DFT results

With HSE06-D3//r²SCAN+rVV10, we obtain for benzaldehyde adsorbed on amorphous SiO2 with 4.1 Si-CH3 per nm² (coverage 0.69 per nm², intact) (remark: not checked against measurements; one small patch, and a learned potential made the glass; at best metastable, as a reacted form is lower in r2SCAN+rVV10) an adsorption energy, defined as E(adsorbate/surface) − E(surface) − E(free adsorbate) of -0.80 eV.